1. a-Si:H supercell of composition H$_{12}$Si$_{108}$ (hydrogen atomic fraction 10%), reaction Si-H + CH3OH → Si-OCH3 + H2 of one molecule with one Si-H bond, bond length 1.49 Å at one typical site, Si under attack bonded to 1 H and 3 Si, leaving H to 1 Si: r2SCAN on r2SCAN+rVV10 geometries (remark: the same calculation in r2SCAN+rVV10 missed its lab check on reaction energies; a learned potential made the glass; some cells of the glass have a lower form) reaction energy ΔE (from the isolated molecule and bare glass, byproduct released as gas, negative if favorable) 0.22 eV
2. Si(110) with a single hydrogen atom chemisorbed on each first-layer silicon atom, etch step (*Si)(*SiH)2Si• + IF5(g) → (*Si)(*SiH)2SiF + IF4(g) (the dangling bond taking F from IF5), A$_{cell}$ = 1.25 nm²: rev-vdW-DF2//r2SCAN+rVV10 (remark: not checked against measurements; a state is metallic, and so sensitive to the k-mesh) energy of reaction from infinitely separated reactants to surface-bound products prior to desorption -2.66 eV, desorption energy of the gas-phase product 0.75 eV
3. MoCl* → Mo* + Cl* on Si-terminated Mo$_{3}$Si(110) with 5.9 O/nm² precoverage, slab cell with a surface area of 1.35 nm²: r2SCAN+rVV10//rev-vdW-DF2 (remark: this method puts whole depositions too far uphill; the layer rearranges into a higher form than its reference, and a lower one may exist) reaction energy with each species adsorbed separately 0.90 eV
4. the reaction Al(CH3CH(CH2)CH3)(Cp)* → Al(CH3CH(CH2)CH3)* + (Cp)* on Al-terminated Ni2Al3(10-11): r2SCAN+rVV10//rev-vdW-DF2 (remark: this method puts whole depositions too far uphill) reaction energy with each species adsorbed separately -0.91 eV
5. OH-covered a-SiO$_{2}$ with 4.1 OH sites per nm², reaction O-H* + O-Sn(iPr)(NMe2)2* → (O)2Sn(iPr)(NMe2)* + HNMe2 (later ligand exchange; following O-H* + Sn(iPr)(NMe2)3 → O-Sn(iPr)(NMe2)2* + HNMe2; the grafted Sn is bonded to one O of the surface), A$_{cell}$ = 1.45 nm²: HSE06-D3(BJ)//r2SCAN+rVV10 (remark: not checked against measurements; may be largely strain; one patch of a glass that a learned potential made) ΔE$_{rxn}$ (to separated products) 0.57 eV, reaction energy with the products still adsorbed -0.10 eV, gaseous product desorption energy 0.67 eV
6. the reaction RuCl2(CO)3* + Al* → RuCl(CO)3* + AlCl* on Al/Ru-terminated RuAl(110): RPBE//rev-vdW-DF2 (remark: this method puts whole depositions too far uphill) reaction energy with each species adsorbed separately -1.23 eV
7. silicon-rich hydrogenated amorphous silicon nitride (SiN:H) with 13% H (modelled as Si52N56H16), reaction Si-Si + NH3 → Si-NH2 + H-Si of one molecule with one Si-Si bond, at one 2.37 Å bond picked for a low product, with the attacked Si bonded to 3 N and 1 Si, and the leaving Si to 3 N and 1 Si at angles of 98°, 98° and 117° to the bond: r2SCAN+rVV10 (remark: this method missed its lab check on reaction energies; the glass is a bond-switching model) reaction energy relative to the gas-phase molecule and the pristine glass (negative = exothermic) -2.47 eV
8. H$_{2}$O* → OH* + H* on Cp-precovered Ir(111) (1.9 Cp/nm²), slab cell with a surface area of 1.61 nm²: RPBE//rev-vdW-DF2 (remark: not checked against measurements; the layer rearranges into a lower form than its reference; the layer has a lower arrangement that the search missed) reaction energy with each species adsorbed separately 0.19 eV